Simulation summary

r2SCAN+rVV10 predicts that hexagonal BiVAs2Cl2 [P-6m2] has a DOS within ~0.2 eV of E_F of 0.673 states/eV per atom, a spin polarization ratio near the Fermi energy of 52.73 % and a maximum atom-resolved spin moment of 0.902 μ_B. PBE predicts that Ge2SbInO5 [P3m1] has a DOS within ~0.2 eV of E_F of 0.323 states/eV per atom.